{"compound": "HfO2", "space_group": "Pca21", "system": "Ti on Hf's site next to a vacancy of O, charge +1, spin 1/2, on the O site with 4 Hf at a mean 2.18 Å, about C1 symmetry, nucleus: O with 2 Hf at 2.05 to 2.09 Å and 1 Ti at 2.14 Å, 2.14 Å from the atom with the most spin", "method": "r2SCAN on HSE06 geometries", "remark": "the electron may be partly the host's own; in a test radical the isotropic part was over 25% off the all-electron value", "a_iso(¹⁷O) [MHz]": -2.37, "¹⁷O anisotropic hfi parameter (A∥ − a)/2 [MHz]": -2.90}
{"compound": "monoclinic zirconia", "system": "Se at the O position (SeO), charge +1, spin 1/2, on the O site with 3 Zr at a mean 2.09 Å, about C1 symmetry, nucleus: O with 4 Zr at 2.14 to 2.36 Å, 2.96 Å from the atom with the most spin", "method": "HSE", "remark": "this charge is never the stable one", "a_iso(¹⁷O) [MHz]": -9.34, "¹⁷O anisotropic hfi parameter (A∥ − a)/2 [MHz]": -2.71, "¹⁷O quadrupole coupling constant [MHz]": -0.91, "asymmetry parameter of the electric-field-gradient (EFG) tensor": 0.73, "N↑ − N↓ in the atom's Voronoi cell [electrons]": 0.018, "Ns↑ − Ns↓ in the atom's PAW sphere [electrons]": 0.001}